Within GGA-PBEsol, Mg2AsP7 in P1 (remark: doubtful: the gap is so narrow that the bands may be inverted) is found to have an electron effective mass of 0.37 m_e. MgAg2SiTeSe3 in Cm was studied in OFR2, where its electron effective mass equals 0.14 m_e. Within GGA-PBEsol, NaSrCoH6 in F-43m is found to have an electron effective mass of 0.71 m_e. Ca2MnSbO6 in C2/m was studied in HSE (remark: not the ground state), where its electron effective mass equals 1.29 m_e. Within vdW-DF2, CH8N4O4Se in P-1 (on the lattice of CH8N4O4S) is found to have an electron effective mass of 1.01 m_e. Within rVV10, urea phase IV (CH4N2O) is found to have an electron effective mass of 0.84 m_e. Within GGA-PBEsol, BaAg2SiO3Se in Cmm2 ((100) biaxial strain, ε = -2%) is found to have an electron effective mass of 0.30 m_e. PbSnS3 in Cmcm was studied in r2SCAN+SOC, where its electron effective mass equals 0.59 m_e.